{"formula": "HfZr6Bi2", "sg": "No. 189", "xc": "r2SCAN meta-GGA", "average Hf Bader charge [e]": -1.53, "average Zr Bader charge [e]": 0.82, "average Bi Bader charge [e]": -1.71}
{"formula": "NaSr2WO6", "sg": "No. 14", "xc": "r2SCAN meta-GGA", "average Na Bader charge [e]": 0.87, "average Sr Bader charge [e]": 1.64, "average W Bader charge [e]": 3.13, "average O Bader charge [e]": -1.21}
{"formula": "Cs4NdAc3S8", "sg": "No. 166", "xc": "r2SCAN+rVV10", "average Cs Bader charge [e]": 0.79, "average Nd Bader charge [e]": 1.98, "average Ac Bader charge [e]": 2.06, "average S Bader charge [e]": -1.42}
{"formula": "Pb2MgReO6", "sg": "No. 225", "xc": "r2SCAN meta-GGA", "average Pb Bader charge [e]": 1.45, "average Mg Bader charge [e]": 1.77, "average Re Bader charge [e]": 2.83, "average O Bader charge [e]": -1.25}